DFT results

- ordered LaSc₂In₀.₅Ga₂.₅ (No. 139): LDA (remark: doubtful: it includes the strain energy of another functional's geometry) energy of mixing from LaSc2In3 and LaSc2Ga3 in the P4/mmm structure 12.37 meV/atom